DFT results

## pristine Ru(0001), reaction Hf(NMe2)4 → C8H23HfN4* + H* (by C-H scission; Hf(NMe2)4 = tetrakis(dimethylamido)hafnium) at a full inhibitor layer of pyridine (bound by pyridine → pyridine*; 2.5 per nm²), 1.57 nm² cell
r2SCAN+rVV10 results
remark: an unconfirmed saddle; the inhibitors move aside, over an unknown barrier
partial charge of the reacting Ru atom at the transition state from Bader analysis: 0.03 e
partial charge of the reacting C atom at the transition state from Bader analysis: 0.54 e
partial charge of the reacting H atom at the transition state from Bader analysis: -0.18 e